First-principles data

a-SiO2 with 4.1 surface OH sites per nm², etch step (*O)SiF3 + CH3F(g) → *OCH3 + SiF4(g) (CH3F breaking the last Si-O back bond; once the site has reacted with 2 HF), surface Si with pre-reaction bonds to F of 1.56, 1.57 and 1.57 Å and to O of 1.60 Å, of which the 1.60 Å one breaks, lateral cell area 1.45 nm²; rev-vdW-DF2//r2SCAN+rVV10 (remark: not checked against measurements; a better way to the gas may need less; one patch of a glass that a learned potential made; one site of one small amorphous model; the surface is metastable, as it has a lower form); desorption energy E_des of the volatile product: 0.24 eV
fluorinated (-111) facet of m-HfO2 carrying 18.3 F per square nanometre, ligand transfer F* + Hhfac → hfac* + HF, which hands hfac to a top Hf atom (originally bonded to 5 F and 3 O), periodic surface cell, 1.31 nm² in area; r2SCAN+rVV10 (remark: not checked against measurements; includes a rearrangement after desorption; the starting site has a lower form; the surface is metastable, as it has a lower form); desorption energy of the volatile product: 0.01 eV
(100) surface of Si0.5Ge0.5 whose dimers each carry OH on silicon and H on germanium, on alternate sides of the row, etch step (*Ge)(*GeH)(*Si)Si(OH) + HF(g) + HF(g) → (*Ge)(*GeH)SiF(OH) + *SiH + HF(g) (HF breaking the Si-Si back bond, with a second HF as the proton's relay), reacting Si initially bonded to O (1.66 Å), Si (2.36 Å), Ge (2.40 Å) and Ge (2.47 Å), breaking the 2.36 Å bond, cell area 1.22 nm²; HSE06-D3(BJ)//r2SCAN+rVV10 (remark: not checked against measurements; a better way to the gas may need less; one random arrangement of the alloy); desorption energy E_des of the volatile product: 0.44 eV
hydrogen-terminated silicon (111) with one Si-H bond per top-layer atom, etch step (*Si)3Si• + Br2(g) → (*Si)3SiBr + Br(g) (the dangling bond taking Br from Br2), simulation box with 1.15 nm² in-plane area; r2SCAN+rVV10 (remark: not checked against measurements); desorption energy E_des of the volatile product: 0.46 eV
beta-Si3N4 (0001) surface, 6.0 NH2/nm² + 6.0 NH/nm², reaction N-H* + Ta(NMe2)5 → N-Ta(NMe2)4* + HNMe2 (first ligand exchange), slab model with a 1.50 nm² lateral cell; RPBE//r2SCAN+rVV10 (remark: not checked against measurements; includes a rearrangement after desorption); desorption energy of the gas-phase product: -1.89 eV
OH-terminated α-Al2O3(0001) with a bridging-OH coverage of 15.3 per nm², reaction O-H* + RuCp2 → O-Ru(C5H5)* + CpH (first ligand exchange), slab model with a 1.37 nm² lateral cell; HSE06-D3(BJ)//r2SCAN+rVV10 (remark: not checked against measurements; includes a rearrangement after desorption); desorption energy of the gas-phase product: -0.97 eV
Mo(110) at a terrace loading of 8.0 F/nm², etch step *MoOF2 + *F → MoOF3(g) (the Mo is an adatom, and takes F from the terrace), periodic surface cell, 1.12 nm² in area; r2SCAN+rVV10 (remark: not checked against measurements; a structure isn't fully relaxed; the open-shell product is less sure); desorption energy of the volatile product: 3.88 eV; desorption energy of the gaseous product relative to its most stable adsorbed state found: 4.29 eV